{"formula": "FePtNi2", "sg": "R-3m", "case": "+0.5% axial strain in the [0001] direction", "xc": "DFT-PBEsol", "V/N [Å3/atom]": 12.1}
{"formula": "Ta2VN3", "sg": "P-6", "case": "+0.8% axial strain in the [1-100] direction", "xc": "PET-OMAD-S (machine-learned potential)", "V/N [Å3/atom]": 10.6}